DFT results

rev-vdW-DF2 run on pristine Ta(110), ordered monolayer of the phosphonic acid C4H11O3P (R-PO(OH)2 → RPO3H* + ½ H2, R = butyl), 4.35 molecules per nm², 1 per cell (remark: this kind of calculation missed its lab check; such tilts were far too large) finished: tail-group tilt (from surface normal) = 37 °
rev-vdW-DF2 run on pristine W(110), ordered monolayer of the phosphonic acid C8H19O3P (R-PO(OH)2 → RPO3* + H2, R = octyl), 4.72 molecules per nm², 1 per cell (remark: this kind of calculation missed its lab check; such tilts were far too large) finished: tail-group tilt (from surface normal) = 34 °
rev-vdW-DF2 run on pristine Ag(111), ordered monolayer of the thiol C12H26S (R-SH → RS* + ½ H2, R = dodecyl), 4.63 molecules per nm², 1 per cell (remark: this kind of calculation missed its lab check; without the metal adatoms that real thiolates bind; such tilts were far too large) finished: tail-group tilt (from surface normal) = 37 °
rev-vdW-DF2 run on uncoated Cu2O(111) substrate, ordered monolayer of the carboxylic acid C12H24O2 (R-COOH → RCOO* + H*, R = undecyl, H* on a surface anion), 3.23 molecules per nm², 1 per cell (remark: this kind of calculation missed its lab check; such tilts were far too large; a non-stoichiometric surface may be more stable; protons moved, so the layer isn't quite the equation's product; includes a rearrangement of the surface) finished: tail-group tilt (from surface normal) = 52 °
rev-vdW-DF2 run on (0001) face of beta-Si3N4 covered with 6.0 OH and 6.0 NH per nm², ordered monolayer of the aminosilane C16H37NSi (O-H* + R-SiMe2(NMe2) → O-SiMe2R* + HNMe2, R = dodecyl), 2 molecules per nm², 1 per cell (remark: this kind of calculation missed its lab check; such tilts were far too large) finished: tail-group tilt (from surface normal) = 67 °
rev-vdW-DF2 run on (-111) face of bare monoclinic HfO2, ordered monolayer of the alcohol C18H38O (R-OH → RO* + H*, R = octadecyl, H* on a surface anion), 2.29 molecules per nm², 1 per cell (remark: this kind of calculation missed its lab check; such tilts were far too large) finished: tail-group tilt (from surface normal) = 66 °
rev-vdW-DF2 run on clean alpha-Al2O3 (0001), ordered monolayer of the sulfonic acid C12H26O3S (R-SO3H → RSO3* + H*, R = dodecyl, H* on a surface anion), 5.11 molecules per nm², 1 per cell (remark: this kind of calculation missed its lab check; such tilts were far too large) finished: tail-group tilt (from surface normal) = 32 °
rev-vdW-DF2 run on pristine Ru(0001), ordered monolayer of the carboxylic acid C5H10O2 (R-COOH → RCOO* + ½ H2, R = butyl), 5.29 molecules per nm², 1 per cell (remark: this kind of calculation missed its lab check; such tilts were far too large) finished: tail-group tilt (from surface normal) = 31 °
rev-vdW-DF2 run on pristine Mo(110), ordered monolayer of the phosphonic acid C11H25O4P (R-PO(OH)2 → RPO3H* + ½ H2, R = 11-hydroxyundecyl), 4.77 molecules per nm², 1 per cell (remark: this kind of calculation missed its lab check; such tilts were far too large) finished: tail-group tilt (from surface normal) = 33 °
rev-vdW-DF2 run on bare monoclinic WO3(001), ordered monolayer of the phosphonic acid C12H27O3P (R-PO(OH)2 → RPO3H* + H*, R = dodecyl, H* on a surface anion), 1.84 molecules per nm², 1 per cell (remark: this kind of calculation missed its lab check; such tilts were far too large; protons moved, so the layer isn't quite the equation's product) finished: tail-group tilt (from surface normal) = 70 °
rev-vdW-DF2 run on pristine Co(0001), ordered monolayer of the amine C18H39N (R-NH2 → RNH2*, R = octadecyl), 4.76 molecules per nm², 1 per cell (remark: this kind of calculation missed its lab check; such tilts were far too large) finished: tail-group tilt (from surface normal) = 35 °
rev-vdW-DF2 run on bare rutile TiO2(110), ordered monolayer of the phosphonic acid C12H27O3P (R-PO(OH)2 → RPO3H* + H*, R = dodecyl, H* on a surface anion), 2.61 molecules per nm², 1 per cell (remark: this kind of calculation missed its lab check; sensitive to the slab's thickness; such tilts were far too large) finished: tail-group tilt (from surface normal) = 63 °
rev-vdW-DF2 run on bare Cu(111), ordered monolayer of the alkyne C12H5F17 (R-C≡CH → RCC* + ½ H2, R = 1H,1H,2H,2H-perfluorodecyl), 2.6 molecules per nm², 1 per cell (remark: this kind of calculation missed its lab check; such tilts were far too large) finished: tail-group tilt (from surface normal) = 49 °
rev-vdW-DF2 run on hydroxylated α-quartz SiO2(0001) (9.7 geminal silanols/nm²), ordered monolayer of the silanetriol C12H28O3Si (O-H* + R-Si(OH)3 → O-Si(OH)2R* + H2O, R = dodecyl), 4.87 molecules per nm², 1 per cell (remark: this kind of calculation missed its lab check; such tilts were far too large; the silanes aren't cross-linked; includes a rearrangement of the surface) finished: tail-group tilt (from surface normal) = 36 °
rev-vdW-DF2 run on bare Rh(111), ordered monolayer of the thiol C12H26S (R-SH → RS* + ½ H2, R = dodecyl), 5.36 molecules per nm², 1 per cell (remark: this kind of calculation missed its lab check; such tilts were far too large) finished: tail-group tilt (from surface normal) = 1 °